Ag2Al [Cmmm], +1% uniaxial strain along [010] by SevenNet-l3i5 (machine-learned potential) (remark: doubtful: it relaxed to a cell whose proportions differ from the given one's by over 8%) => strain-induced change in total energy 0.236 meV per atom, uniaxial stress (tension positive) 0.439 GPa
KZnAs [P63/mmc] by r²SCAN => electron band mass 0.08 m0
orthorhombic TaAl₂C₂ [Immm] by r2SCAN-L => near-Fermi-level density of states (DOS, window half-width ≈ 0.2 eV) 0.391 states/eV per atom
β-V₂Zn₂O₇, biaxially strained by -4.5% in the (001) plane by GLLB-SC => direction-averaged hole mass mh (harmonic mean) 2.977 m0
tetragonal CuPd₂Hf [P4/mmm] by PET-MAD-S 1.6 (machine-learned potential) => Voigt–Reuss–Hill shear modulus 49.39 GPa, isotropic Young's modulus in the Voigt–Reuss–Hill (VRH) scheme 132.3 GPa, energy relative to the I4/mmm phase 76.39 meV per atom, νH 0.339
monoclinic Al₂Ga₂NP₃ [Cm], biaxially strained by +1% in the (100) plane by HSE => cell parameter a 12.17 Å, b lattice parameter 3.700 Å, c 6.433 Å, crystallographic density Dx 3.505 g/cm³, average nearest-neighbor distance 2.156 Å, shortest Al–X distance (X in the first shell) 1.946 Å
rhombohedral GaPd₆Ba₂As [R3̄m] by HSE => atomic volume 22.1 A^3/atom
orthorhombic Al₃GaMn [Imma], biaxially strained by -0.75% in the (001) plane by PET-OMat-S (machine-learned potential) => strain-induced change in total energy 1.192 meV per atom, ⟨σ∥⟩ (tension positive) -1.656 GPa
cubic Pd₂HfLi [Fm3̄m] by HSE => incompressibility 122 GPa
tetragonal Ni₂NpGe₂ [P4/mmm], under uniaxial strain of +1% in the [001] direction by GGA-PBEsol => total magnetic moment per atom 0.00 μ_B/atom
ZnFe3S4 [P-43m] by r²SCAN (remark: not the ground state; doubtful) => atomic volume 15.6 A^3/atom
rhombohedral Al₂In₅N₃Sb₄ [R3m] by HSE => calculated band gap Eg 0.00 eV
trigonal Nb₂C [P3̄m1] by HSEsol => near-Fermi-level density of states (DOS, window half-width ≈ 0.2 eV) 0.226 states/eV per atom, mean Fermi speed 3.875 10⁵ m/s
A15 RhCr₃, biaxially strained by +0.5% in the (001) plane by SevenNet-l3i5 (machine-learned potential) => strain-induced change in total energy 0.829 meV per atom, ⟨σ∥⟩ (tension positive) 2.086 GPa
cubic CoFeTiSi [F4̄3m] by OFR2 => near-Fermi-level density of states (DOS, window half-width ≈ 0.4 eV) 0.446 states/eV per atom, spin polarization P close to the Fermi level 92.88 %, largest single-site spin moment (m_max) 0.633 Bohr magnetons
monoclinic ordered SrNiSn₀.₅Si₁.₅ [Cm], under uniaxial strain of -1.5% in the [100] direction by HISS => atomic volume 19.3 A^3/atom